DFT results

crystal & system & functional & remark & segregation energy at the most stable site, relative to the most stable site in bulk Rh (negative = bound) [eV] \\
\hline
Ru at the Σ5 (310)[001] symmetric tilt grain boundary in fcc Rh & boundary loaded with 1.09 solute atoms per nm² & DFT (r2SCAN) & this method missed its lab check & -0.09 \\